Calculated properties

r2SCAN ΔSCF on r2SCAN+rVV10 geometries gives a Br atom (bonded to Si) of intact adsorbed SiBr4 on uncovered (111) face of iridium (coverage 0.98 per nm²) (remark: its lab check passed, but had no case like this; at best metastable, as a reacted form is lower; a charge-transfer final state, so the main line may lie higher) an EB(Br 3d5/2) (EF = 0, calibrated to one experimental line) of 68.73 eV.

RPBE ΔSCF on r2SCAN+rVV10 geometries gives a Br atom (bonded to Hf; accepting an H bond from N; one of 4 alike) of intact adsorbed HfBr4 on NH-terminated TiN(111) (1 ML of NH on the sites of the next N layer) (coverage 1.08 per nm²) (remark: its lab check passed, but had no case like this; an idealized termination) an EB(Br 3d5/2) (EF = 0, calibrated to one experimental line) of 68.24 eV.

PBEsol ΔSCF on r2SCAN+rVV10 geometries gives a Br atom (bonded to Ta of the surface; one of 2 alike) of reacted Br2 (split into 2 × Br (on Ta)) on clean, distorted cubic TaN(100) surface (coverage 0.65 per nm²) (remark: its lab check passed, but had no case like this; the thin slab distorts; the surface is metastable, as it has a lower form; the slab is probably too thin, so it may be 0.4 eV off; other products may be lower) an EB(Br 3d5/2) (EF = 0, calibrated to one experimental line) of 68.68 eV.

HSE06 ΔSCF on r2SCAN+rVV10 geometries predicts that a Br atom (in Br3Si; bonded to Si, and to Hf of the surface; one of 2 alike) of reacted SiBr4 (split into Br3Si (on Hf and O) and Br (on Hf)) on clean (-111) face of HfO2 in the monoclinic phase (coverage 0.76 per nm²) (remark: its lab check passed, but had no case like this; other products may be lower) has a Br 3d5/2 binding energy (referenced to the vacuum level of the adsorbate-free surface, calibrated to one measured line) of 75.92 eV.